DFT results

We ran r2SCAN+rVV10 on Na4SnP6O18 (P1) and found that its crystallographic density D_x is 3.05 g/cm³ and its cohesive energy E_c is 5.11 eV atom⁻¹.
We ran vdW-DF3-opt2 on Y4C2Se (R-3m) and found that its crystallographic density D_x is 5.11 g/cm³, its E_hull (compound itself excluded from the hull) is 19 meV per atom and its DOS(E_F) is 0.43 per eV per atom.
When CaCrTi(PO4)3 (R3c) is calculated with r2SCAN+U, the crystallographic density D_x is 3.09 g/cm³ and the E_hull (compound itself excluded from the hull) is -5 meV per atom.
When AgTe2 (P-3m1) is calculated with r2SCAN+rVV10, the crystallographic density D_x is 7.66 g/cm³, the E_hull (compound itself excluded from the hull) is 57 meV per atom, the cohesive energy E_c is 2.71 eV atom⁻¹ and the DOS(E_F) is 0.47 per eV per atom.
When CoBe4Al (P-6m2) is calculated with DFT-r2SCAN, the crystallographic density D_x is 3.80 g/cm³, the E_hull (compound itself excluded from the hull) is 93 meV per atom, the cohesive energy E_c is 4.15 eV atom⁻¹ and the DOS(E_F) is 0.09 per eV per atom.
When Fe2Co (C2/m) is calculated with DFT-r2SCAN, the crystallographic density D_x is 8.22 g/cm³, the E_hull (compound itself excluded from the hull) is 0 meV per atom, the cohesive energy E_c is 4.85 eV atom⁻¹ and the DOS(E_F) is 0.31 per eV per atom.
When Nb2VO4 (P1) is calculated with r2SCAN+U, the crystallographic density D_x is 5.59 g/cm³ and the E_hull (compound itself excluded from the hull) is 58 meV per atom.
We ran DFT-r2SCAN on B1 PbSe and found that its crystallographic density D_x is 8.06 g/cm³, its E_hull (compound itself excluded from the hull) is -370 meV per atom and its cohesive energy E_c is 3.35 eV atom⁻¹. Measurements on it find a density of 8.274 g/cm³ (NaCl type, 300 K) and a cohesive energy of 523 kJ/mol (heats of formation).